DFT results

We ran PBE on tetrataenite (NiFe) (relaxed from Cmmm) (remark: doubtful: it includes the strain energy of another functional's geometry) and found that its structural energy difference relative to the P-6m2 form is -75.34 meV atom⁻¹. When YAgO2 (space group P6_3/mmc, No. 194) is calculated with WC, the structural energy difference relative to the P-6m2 form is -331.1 meV atom⁻¹. We ran EAM (force field) on AuCu (space group Pm-3m) and found that its structural energy difference relative to the P-6m2 form is 24.09 meV atom⁻¹. We ran LDA on 6H-SiC (space group P6_3mc, No. 186) (relaxed from P63mc polymorph 2) (remark: doubtful: it includes the strain energy of another functional's geometry) and found that its structural energy difference relative to the P-6m2 form is -2105 meV atom⁻¹.